With PBE+U, we obtain for Li4Ti5Mn3O16 in Cm a highest spin magnetic moment among all atomic sites of 4.540 Bohr magnetons.